Calculated properties

PdNi6Cu2In3 in P3m1, no. 156 was studied in DFT-r2SCAN, where its near-Fermi-level density of states (DOS, window half-width ≈ 0.4 eV) equals 0.767 states/eV per atom.
Within HISS, NbTe2 in P-6m2, no. 187 (under uniaxial strain of -1% in the [1-100] direction) is found to have a near-Fermi-level density of states (DOS, window half-width ≈ 0.4 eV) of 0.642 states/eV per atom.
RhSn2 in Pnma, no. 62 was studied in optB86b-vdW, where its near-Fermi-level density of states (DOS, window half-width ≈ 0.4 eV) equals 0.476 states/eV per atom.
Sn3S2Se2Te2 in P3m1 (P3m1 order with 33% unlike pairs) was studied in DFT (LDA), where its near-Fermi-level density of states (DOS, window half-width ≈ 0.4 eV) equals 0.283 states/eV per atom.
Within DFT-PBEsol, V4Pd5Pt3 in C2, no. 5 is found to have a near-Fermi-level density of states (DOS, window half-width ≈ 0.4 eV) of 0.793 states/eV per atom.
YBa2Ag3O6 in P4/mmm, no. 123 (at 8 gigapascals) was studied in MS2, where its near-Fermi-level density of states (DOS, window half-width ≈ 0.4 eV) equals 0.101 states/eV per atom.
Within DFT-r2SCAN, FeSn in C2/m, no. 12 (without spin polarization) is found to have a near-Fermi-level density of states (DOS, window half-width ≈ 0.4 eV) of 1.353 states/eV per atom.
Ti6NbAl5 in P2/m, no. 10 (+4.5% [100]/[010] shear strain) was studied in DFT (LDA), where its near-Fermi-level density of states (DOS, window half-width ≈ 0.4 eV) equals 0.866 states/eV per atom.